DFT results

AgBiOSe in P4/nmm, biaxially strained by -1.5% in the (110) plane by SevenNet-l3i5+D3(BJ) (machine-learned potential) (remark: without LO-TO splitting) → highest Γ-point phonon frequency 453 cm⁻¹
WC-type TaC in P-6m2 by r²SCAN (remark: without LO-TO splitting) → highest Γ-point phonon frequency 502 cm⁻¹
PbGe2Si3N8 in R-3m by LDA (remark: without LO-TO splitting) → highest Γ-point phonon frequency 853 cm⁻¹
V2N in Pnnm by HSE06 (remark: without LO-TO splitting) → highest Γ-point phonon frequency 684 cm⁻¹
BeZn3S4 in I-42m by PET-OMat-S+D3(BJ) (machine-learned potential) (remark: without LO-TO splitting) → highest Γ-point phonon frequency 538 cm⁻¹
Al₄NP₃ in Amm2, at a pressure of 12 GPa by PBEsol (remark: without LO-TO splitting) → highest Γ-point phonon frequency 638 cm⁻¹
Ba₂SF₂ in P3̄m1 by PET-MAD-S 1.6+D3(BJ) (machine-learned potential) (remark: without LO-TO splitting) → highest Γ-point phonon frequency 277 cm⁻¹
YCrF₆ in R3̄, biaxially strained by -3% in the (0001) plane by PET-OMat-S (machine-learned potential) (remark: without LO-TO splitting) → highest Γ-point phonon frequency 602 cm⁻¹
HfTa₂Pt₂S₁₀ in C2/m, biaxially strained by -1.5% in the (100) plane by r²SCAN+D3(BJ) (remark: without LO-TO splitting) → highest Γ-point phonon frequency 380 cm⁻¹
CuInSn2O6 in R3 by PBEsol (remark: without LO-TO splitting) → highest Γ-point phonon frequency 598 cm⁻¹
Heusler MnCo2Sb in Fm-3m by PBEsol (remark: without LO-TO splitting) → highest Γ-point phonon frequency 240 cm⁻¹
lead niobate in C2/m, biaxially strained by -3% in the (001) plane by PBEsol (remark: without LO-TO splitting) → highest Γ-point phonon frequency 822 cm⁻¹
BaAuZn₂Si in I4mm by PBEsol (remark: without LO-TO splitting) → highest Γ-point phonon frequency 263 cm⁻¹
K₂InLiTeSe in I2₁2₁2₁ by r²SCAN (remark: without LO-TO splitting) → highest Γ-point phonon frequency 318 cm⁻¹
RbGaH₄ in F4̄3m, biaxially strained by +1% in the (111) plane by r²SCAN (remark: without LO-TO splitting) → highest Γ-point phonon frequency 1867 cm⁻¹
Si3GeSn2 in I-4m2, +2% biaxial strain in the (001) plane by r²SCAN (remark: without LO-TO splitting) → highest Γ-point phonon frequency 364 cm⁻¹